crystal, space group, system, functional, remark, result
PbSiGe2, "R3m, rhombohedral", "Sb substituting for Ge (Sb_Ge) (next to 1 Pb and 3 Si), on 1 of 14 sublattice sites", WC, doubtful: it includes the strain energy of another functional's geometry, substitutional energy 0.38 eV
CuCa2O3, "Immm, orthorhombic", "(001) facet, 6.0 Å slab", optB88-vdW, doubtful, electronic density of states near the Fermi level (within about 0.2 eV) 0.113 states/eV per atom
tetragonal CrB, -, "(110) facet, 5.1 Å slab", SevenNet-0 (machine-learned potential), -, surface energy 3.11 J/m^2
TiS, "P63/mmc, hexagonal", -, GGA-PBE, -, electronic density of states near the Fermi level (within about 0.2 eV) 0.622 states/eV per atom; ⟨vF⟩ 2.658 10⁵ m/s
ordered Ge0.1875Si0.8125, "Pm, monoclinic", "Ga substituting for Si (Ga_Si) (site 7 of 13), 3.85% Ga doping", GGA-PBE, doubtful, average nearest-neighbor distance at the 4-coordinate dopant site 2.425 Å
CdAs, -, "(010)-oriented slab, approximately 8 Å thick", HSE, -, theoretical min. direct gap 1.278 eV
TiSi2, -, "(001)-oriented slab, ca. 9 Å thick, outermost titanium exchanged for tantalum", PW91, -, electronic density of states near the Fermi level (within about 0.2 eV) 0.711 states/eV per atom
NaC, "I41/acd, tetragonal", "(110) facet, 7.1 Å slab", GGA-PBEsol, -, surface energy 0.47 J/m^2
KSb2, "C2/m, monoclinic", -, HSE06@PBE, -, theoretical min. direct gap 1.186 eV
ordered Ge1.5Si1.5N4, "C2, monoclinic", "Al substituting for Ge (Al_Ge) (site 1 of 2), on 1 of 6 sublattice sites", GGA-PBE, -, cell length a 9.412 Å; cell length b 6.696 Å; c-axis length 6.616 Å; average nearest-neighbor distance at the 4-coordinate dopant site 1.857 Å; lattice volume change on a per-atom basis 0.148 %
Ru3Pd, "Pm-3m, cubic", "(111) facet, 13.1 Å slab", GGA-PBEsol, -, average nearest-neighbor distance ⟨dNN⟩ 2.616 Å; z_max − z_min of the slab's atomic positions 10.92 Å; minimum nearest-neighbour distance 2.567 Å
ordered NaTa0.5Nb0.5O3, "R3, rhombohedral", -, r²SCAN, -, CBM effective mass 0.74 m0